Calculated properties

MACE-MPA-0 (machine-learned potential) predicts that Mn5Te4 in I4/m has a shear modulus (VRH average) of 22.13 GPa, a Young's modulus E in the Hill approximation of 53.54 GPa, a second-order elastic constant C11 of 46.01 GPa, a second-order elastic constant C12 of 30.28 GPa, a second-order elastic constant C13 of 12.33 GPa and a second-order elastic constant C33 of 75.44 GPa. r2SCAN predicts that a neutral H interstitial in La2CuZn4Ga3 in P-4m2 (30-atom cell) has a density of states within about 0.4 eV of the Fermi energy of 0.369 states/eV per atom.